Calculated properties

Calculations on a (11-20) slab of As2CoNi (P-3m1, no. 164) (thickness t = 7.2 Å) with DFT-PBE yield a mean nearest-neighbour distance of 2.329 Å, an extent of the slab's atomic coordinates along the surface normal of 5.753 Å and a shortest interatomic distance of 2.257 Å.

With DFT-PBE, we obtain for the (100) surface of KNiFeAs2 (I-4m2) (3.8 Å film) (remark: doubtful) a mean nearest-neighbour distance of 2.507 Å, an extent of the slab's atomic coordinates along the surface normal of 3.079 Å and a shortest interatomic distance of 2.243 Å.

Calculations on a (11-20) slab of Al2Cu (P-3m1, no. 164) (thickness t = 5.7 Å) with DFT-r2SCAN yield a mean nearest-neighbour distance of 2.465 Å, an extent of the slab's atomic coordinates along the surface normal of 4.248 Å and a shortest interatomic distance of 2.431 Å.

Calculations on a (11-20) slab of MoN2Ti (P-6m2, no. 187) (thickness t = 4.3 Å) with DFT (LDA) yield a mean nearest-neighbour distance of 1.954 Å, an extent of the slab's atomic coordinates along the surface normal of 2.743 Å and a shortest interatomic distance of 1.916 Å.

Calculations on the (110) surface of VPtSi (F-43m) (4.1 Å film) with DFT-PBE yield a mean nearest-neighbour distance of 2.414 Å, an extent of the slab's atomic coordinates along the surface normal of 2.039 Å and a shortest interatomic distance of 2.396 Å.

Calculations on a (100) slab of ordered Zr0.5Ti0.5Sn (Pmn2_1, no. 31) (thickness t = 8.5 Å) with DFT-PBEsol yield a mean nearest-neighbour distance of 2.805 Å, an extent of the slab's atomic coordinates along the surface normal of 6.772 Å and a shortest interatomic distance of 2.742 Å.

Calculations on a (100) slab of GaN3Sc2 (Cmc2_1, no. 36) (thickness t = 16.1 Å) with DFT-r2SCAN yield a mean nearest-neighbour distance of 2.003 Å, an extent of the slab's atomic coordinates along the surface normal of 14.15 Å and a shortest interatomic distance of 1.932 Å.

Calculations on a (001) slab of Ga2Hf (I4_1/amd, no. 141) (thickness t = 12.6 Å) with DFT-PBEsol yield a mean nearest-neighbour distance of 2.768 Å, an extent of the slab's atomic coordinates along the surface normal of 10.80 Å and a shortest interatomic distance of 2.732 Å.